DFT results

Crystal	Method	Energy from the start [eV]
Si: the Si(001) surface with 1 As, 1 Si and 2 H added, structure d46e4f	r2SCAN meta-GGA	-3.33